Computed values

With GGA-PBEsol, we obtain for the (111) face of L12 Pd$_{3}$Fe (11.0 Å slab) a largest spin moment on one atom of 3.274 μB.